Calculated properties

When BaAc9Ge2S8 (space group P4/nmm) is calculated with DFT-r2SCAN, the surface energy of the lowest termination of the easiest face is 0.35 J/m² and the work function of the lowest termination of the easiest face is 1.33 eV.

When Al12FeMn (space group No. 38) is calculated with DFT-r2SCAN, the surface energy of the lowest termination of the easiest face is 1.22 J/m² and the share of Al in the easiest face as seen from above is 98 %.

When Al3CsIr6Pt2Sc7Te2 (space group No. 47) is calculated with DFT-r2SCAN, the surface energy of the lowest termination of the easiest face is 0.26 J/m² and the work function of the lowest termination of the easiest face is 0.85 eV.

We ran DFT-r2SCAN on Ba8Ta7O24 (space group P-3m1) and found that its surface energy of the lowest termination of the easiest face is 0.57 J/m² and its work function of the lowest termination of the easiest face is 1.83 eV.

When BaW24Al4B24As2 (space group P-42m) is calculated with DFT-r2SCAN, the surface energy of the lowest termination of the easiest face is 0.58 J/m².

When As6CsTe2Th3Y4 (space group No. 166) is calculated with DFT-r2SCAN, the surface energy of the lowest termination of the easiest face is 0.38 J/m².

We ran DFT-r2SCAN on Ac2LaN6V2 (space group No. 12) and found that its surface energy of the lowest termination of the easiest face is 0.63 J/m² and its work function of the lowest termination of the easiest face is 1.22 eV.

When Al7CsSi9Sn2Th6 (space group No. 187) is calculated with DFT-r2SCAN, the surface energy of the lowest termination of the easiest face is 0.32 J/m² and the work function of the lowest termination of the easiest face is 1.44 eV.

When CsSc7Ir4Pt4Al3Te2 (space group Pmmm) is calculated with DFT-r2SCAN, the surface energy of the lowest termination of the easiest face is 0.25 J/m² and the work function of the lowest termination of the easiest face is 0.79 eV.

When Ba2Cu6Mg4Si3 (space group No. 166) is calculated with DFT-r2SCAN, the surface energy of the lowest termination of the easiest face is 0.16 J/m² and the work function of the lowest termination of the easiest face is 2.24 eV.

When Cd2CsIn13LiPt8 (space group No. 129) is calculated with r2SCAN+rVV10, the surface energy of the lowest termination of the easiest face is 0.15 J/m² and the work function of the lowest termination of the easiest face is 1.64 eV.

We ran DFT-PBEsol on CO2Sc3 (space group No. 12) and found that its surface energy of the lowest termination of the easiest face is 1.24 J/m² and its work function of the lowest termination of the easiest face is 2.05 eV.

We ran r2SCAN+rVV10 on As4BaMo16Ta18 (space group No. 123) and found that its surface energy of the lowest termination of the easiest face is 0.86 J/m² and its work function of the lowest termination of the easiest face is 2.06 eV.

When CaHf3N4 (space group No. 194) is calculated with DFT-r2SCAN, the surface energy of the lowest termination of the easiest face is 1.82 J/m² and the work function of the lowest termination of the easiest face is 3.26 eV.

When CaYPt4Si4 (space group P4mm) is calculated with DFT-r2SCAN, the surface energy of the lowest termination of the easiest face is 1.09 J/m² and the work function of the lowest termination of the easiest face is 4.12 eV.

When RbY2Th6Al14Te2 (space group R-3m) is calculated with DFT-r2SCAN, the surface energy of the lowest termination of the easiest face is 0.42 J/m² and the work function of the lowest termination of the easiest face is 1.14 eV.

When AlMn3 (space group No. 225) (element: Al) is calculated with DFT-r2SCAN, the surface energy of the lowest termination of the easiest face is 1.56 J/m² and the work function of the lowest termination of the easiest face is 4.48 eV.

When PdSi9 (space group R-3m) (element: Pd) is calculated with DFT-r2SCAN, the surface energy of the lowest termination of the easiest face is 1.13 J/m², the work function of the lowest termination of the easiest face is 4.64 eV and the share of Pd in the easiest face as seen from above is 71 %.

When LaPdGe2 (space group Cmcm) (element: Pd) is calculated with DFT-r2SCAN, the surface energy of the lowest termination of the easiest face is 0.85 J/m², the work function of the lowest termination of the easiest face is 3.97 eV and the share of Pd in the easiest face as seen from above is 10 %.

When Ca2N (space group Fd-3m) is calculated with r2SCAN+rVV10, the surface energy of the lowest termination of the easiest face is 0.71 J/m² and the work function of the lowest termination of the easiest face is 2.72 eV.

When Ca3Cu3Hf8SrTe6Y2 (space group No. 139) is calculated with DFT-r2SCAN, the surface energy of the lowest termination of the easiest face is 0.34 J/m² and the work function of the lowest termination of the easiest face is 2.96 eV.

We ran r2SCAN+rVV10 on BaLa2PdPt2 (space group Cmcm) and found that its surface energy of the lowest termination of the easiest face is 0.37 J/m² and its work function of the lowest termination of the easiest face is 1.94 eV.

When As4RaSc8Se6 (space group No. 10) is calculated with DFT-r2SCAN, the surface energy of the lowest termination of the easiest face is 0.48 J/m² and the work function of the lowest termination of the easiest face is 1.10 eV.

We ran DFT-r2SCAN on Ba2Nb7O10 (space group No. 139) and found that its surface energy of the lowest termination of the easiest face is 0.62 J/m² and its work function of the lowest termination of the easiest face is 1.09 eV.